Crystal, Space group, Case, Theory, Remark, Result, experimental value
GaSe, -, "2D slab, in-plane εxx = εyy = +2.25%", r2SCAN meta-GGA, -, frequency of the lowest Γ-point optical mode (negative values denote imaginary frequencies) 55.66 cm-1, -
rhombohedral In4Al3P3As4, R3m, -, PET-OMat-S (machine-learned potential), -, frequency of the lowest Γ-point optical mode (negative values denote imaginary frequencies) 30.61 cm-1, -
orthorhombic PtAuPd2Zn4, Pmmm, -, PET-OMat-S (machine-learned potential), -, frequency of the lowest Γ-point optical mode (negative values denote imaginary frequencies) 70.78 cm-1, -
wurtzite InSb, P6_3mc, -, DFT-LDA, -, frequency of the lowest Γ-point optical mode (negative values denote imaginary frequencies) 29.15 cm-1, -
orthorhombic CoAuSi2, Pmn2_1, -, SevenNet-0 (machine-learned potential), doubtful: it relaxed to a cell whose proportions differ from the given one's by over 8%, frequency of the lowest Γ-point optical mode (negative values denote imaginary frequencies) 54.52 cm-1, -
trigonal SnSi5, P3m1, -1.2% (0001) biaxial strain, DFT (PBEsol), -, frequency of the lowest Γ-point optical mode (negative values denote imaginary frequencies) 64.36 cm-1, -
tetragonal GeSi5, I-4m2, -, DFT (PBE), -, frequency of the lowest Γ-point optical mode (negative values denote imaginary frequencies) 111.7 cm-1, -
Hg2Ca2AsSb, P4mm, -, DFT (PBE), -, frequency of the lowest Γ-point optical mode (negative values denote imaginary frequencies) 27.16 cm-1, -
rhombohedral WTe2, R3m, -, rVV10, -, frequency of the lowest Γ-point optical mode (negative values denote imaginary frequencies) 116.2 cm-1, -
α-quartz SiO2, -, "uniaxially strained by +2.25% along [0001], zero transverse strain", DFT (PBEsol), -, frequency of the lowest Γ-point optical mode (negative values denote imaginary frequencies) 111.7 cm-1; mean electronic dielectric constant ε∞ 2.452, "unstrained SiO2 (α-quartz, P3121): electronic permittivity = 2.4"
rhombohedral SnCdSSe, R3m, constrained to the SnGeSSe lattice, PET-OMAD-S (machine-learned potential), -, frequency of the lowest Γ-point optical mode (negative values denote imaginary frequencies) 74.88 cm-1, -
tetragonal Pd2NCl, P-4m2, -, DFT-LDA, -, frequency of the lowest Γ-point optical mode (negative values denote imaginary frequencies) 113.3 cm-1, -